- CaMg$_{2}$FeH$_{8}$ in P$\bar{3}$m1: r2SCAN meta-GGA quadrupole coupling size (Mg) 2.66 MHz, highest NQR line (Mg) 0.798 MHz, field gradient Vzz (Fe) 0.96 ×10²¹ V/m², field gradient's asymmetry (Fe) 0.00
- MgCoTeO$_{6}$ in P312: r2SCAN+U field gradient Vzz (Mg) -0.30 ×10²¹ V/m², field gradient's asymmetry (Mg) 0.00, quadrupole coupling size (Mg) 1.46 MHz, highest NQR line (Mg) 0.437 MHz, field gradient Vzz (Co) 13.7 ×10²¹ V/m², field gradient's asymmetry (Co) 0.01